Calculated properties

compound; symmetry; experiment; theory; result
Al1 Ni2 Pt6; C2/m; -; DFT (r2SCAN); volume 14.2 Å³ per atom
TaCrGa; Imma; -; r2SCAN+SOC; "orbital moments (spins along c, Cr) -0.050 μB; orbital moments (spins along a, Cr) -0.044 μB"
Cu1 Pt1 Sr2; R3m; -; r2SCAN+rVV10; "interband ε2 (3 eV) 6.9; interband ε2 (5 eV) 3.2"
CaB12Cl12; C2/c; -; r2SCAN+rVV10; volume 19.8 Å³ per atom
Y3RuGa3; C2/m; -; DFT (r2SCAN); "nearest neighbours (Ru–Ga) 2.47 Å; nearest neighbours (Ga–Ga) 2.60 Å; nearest neighbours (Y–Ga) 2.98 Å; nearest neighbours (Y–Ru) 3.02 Å"
Ag2 Mg1 Pd3; Cmmm; -; DFT (r2SCAN); "mean Bader basin volume (Mg) 5.4 Å³; mean Bader basin volume (Pd) 19.2 Å³; mean Bader basin volume (Ag) 16.2 Å³"
BaAlB4O8(OH)·H2O; C2/c; -; DFT (r2SCAN); "mean Bader basin volume (Ba) 24.0 Å³; mean Bader basin volume (Al) 3.4 Å³; mean Bader basin volume (H) 1.8 Å³; mean Bader basin volume (B) 1.5 Å³; mean Bader basin volume (O) 15.8 Å³"
Ir1 O8 Pt3; P63mc; -; DFT (r2SCAN); "electron density of states mass 10 m_e; effective density of conduction states at 300 K 8.5e+20 per cm³; distance to the next conduction band of its spin 1.01 eV; hole mass 3.6 m_e; hole density of states mass 7.5 m_e; effective density of valence states at 300 K 5.2e+20 per cm³"
delafossite LaCuO2; R-3m; bulk modulus = 154 GPa (delafossite, powder, 298 K, 3rd-order Birch-Murnaghan fit, high-pressure XRD); DFT (r2SCAN); "shear modulus 27.3 GPa; Young's modulus 75.5 GPa; Poisson ratio 0.38; density 5.38 g/cm³; hydrostatic bulk modulus 107 GPa; universal anisotropy index 3.3"
Ga4 La1 Ni2 Rh1; R-3m; -; DFT (r2SCAN); "absorption of a small sphere in water (400 to 700 nm) 19 μm²/μm³; absorption of a small sphere in water (700 to 1350 nm) 6.2 μm²/μm³"
Fe4 Pd3 Rh2; P-3m1; -; DFT (r2SCAN); "reflectance (450 nm) 58 %; reflectance (550 nm) 59 %; reflectance (633 nm) 59 %; reflectance (650 nm) 59 %"
Ca2 Ge4 Pd3 Rh1; P-4m2; -; DFT (r2SCAN); "elastic constant (C11) 142 GPa; elastic constant (C12) 75.0 GPa; elastic constant (C13) 94.7 GPa; elastic constant (C33) 165 GPa; elastic constant (C44) 42.8 GPa; elastic constant (C66) 40.8 GPa"
Mn1 Nb1 O6 Sr2; I4/m; -; r2SCAN+U; volume 12.5 Å³ per atom
La1 Pu2 Te6 Tl3; C2/m; -; r2SCAN+rVV10; "energy above hull 0.0 meV/atom; cohesive energy 3.95 eV/atom; density 7.68 g/cm³; formation energy with spin-orbit coupling -1.083 eV/atom"
Pd1 S4 Zr2; Cm; -; hybrid DFT (HSE06); "computed least direct gap 1.16 eV; computed band gap with spin-orbit coupling 1.10 eV"
MgHf2Zr3N6; C2/m; -; DFT (r2SCAN); "permittivity at 633 nm (ε1) -9.8; permittivity at 633 nm (ε2) 4.1"
I6 Sn1 Th1; P-31c; -; r2SCAN+SOC; "valence spin splitting 0.00 meV; valence spin splitting coefficient α 0.00 eV Å; conduction spin splitting 0.00 meV; conduction spin splitting coefficient α 0.00 eV Å"
Ge1 Nb2; I4/mcm; -; DFT (r2SCAN); "nearest neighbours (Ge–Ge) 2.66 Å; nearest neighbours (Nb–Ge) 2.68 Å"
HfNbB2; Amm2; -; DFT (r2SCAN); "colour CIELAB (L*) 74; colour CIELAB (a*) 2; colour CIELAB (b*) 6; colour CIELAB (C*) 6"
Cu4 In8 Y1; I4/mmm; -; DFT (r2SCAN); mean interband ε2 from 800 to 2500 nm 68
Ga2 V5 Zn2; C2/m; -; DFT (r2SCAN); "electrons per atom (filled shells, V 3d) 4.0; band centre from the Fermi level (filled shells, V 3d) -1.34 eV; electrons per atom (filled shells, Zn 3d) 9.9; band centre from the Fermi level (filled shells, Zn 3d) -7.47 eV; electrons per atom (filled shells, Ga 4s) 1.3; band centre from the Fermi level (filled shells, Ga 4s) -7.07 eV"
C9H13N3O3; P-1; -; hybrid DFT (HSE06); "computed least direct gap 3.52 eV; computed band gap with spin-orbit coupling 3.51 eV"
SmScO3; Pnma; -; DFT (r2SCAN); "mean Bader basin volume (Sm) 15.2 Å³; mean Bader basin volume (Sc) 8.1 Å³; mean Bader basin volume (O) 13.4 Å³"
Cs2 O8 P2 U1; P-3m1; -; r2SCAN+U; site moments (U) 1.69 μB
P1 S1 Te2 Y4; P2/m; -; r2SCAN+rVV10; energy of formation -1.89 eV per atom
BaIr2In5; Immm; -; DFT (r2SCAN); bulk modulus 62 GPa
Ni5AlAs2; Immm; -; DFT (r2SCAN); "width of hyperbolic range 0.00 eV; mean interband ε2 from 800 to 2500 nm 41"
Ag4 Ge3 Mg1 Sr2; P-4m2; -; DFT (r2SCAN); "electrons per atom (filled shells, Ag 4d) 9.8; band centre from the Fermi level (filled shells, Ag 4d) -5.21 eV; electrons per atom (filled shells, Ge 4s) 1.7; band centre from the Fermi level (filled shells, Ge 4s) -8.40 eV; electrons per atom (filled shells, Ge 4p) 3.6; band centre from the Fermi level (filled shells, Ge 4p) -2.34 eV"
Co2NiPtAl4; R-3m; -; DFT (r2SCAN); "shear modulus 102 GPa; Young's modulus 256 GPa; Poisson ratio 0.26; density 8.01 g/cm³; hydrostatic bulk modulus 177 GPa; universal anisotropy index 0.56"
O4 V1 Y1; Cmcm; -; r2SCAN shifted to the HSE06 gap; "onset of direct absorption at 1 per μm 4.91 eV; computed onset above band gap 0.03 eV; onset of direct absorption at 10 per μm 5.43 eV; direct absorption at 589 nm 0.00 per μm; efficiency of an ideal solar cell 0.5 μm thick by direct absorption 0.0 %"
Bi4 S7 Sn1; Cm; -; r2SCAN+rVV10; energy of formation -0.42 eV per atom
KNaSO4; P3m1; -; DFT (r2SCAN); mean electron mass 0.56 electron masses